Crystal, Space group, Theory, Debye temperature from elastic constants [K]
GaYN2, P-4m2, DFT-PBEsol, 340.7